DFT results

crystal & system & functional & remark & electric quadrupole coupling constant C_Q of the ²H nucleus [MHz] & EFG tensor asymmetry \\
\hline
low-density a-InGaZnO$_4$ (ρ = 5.24 g/cm³) & H atom (of a hydroxyl; nearest O at 0.997 and 1.76 Å; its O has Ga at 1.86 Å (which has 4 O), Ga at 1.93 Å (4 O)) at interstitial H (charge +1; as a hydroxyl; nearest metals Ga at 2.4 Å, Ga at 2.5 Å, Zn at 2.9 Å, Zn at 3.1 Å and Ga at 3.2 Å) & r²SCAN & such values missed their lab check, which had only other elements; a learned potential made the glass & 0.202 & 0.13 \\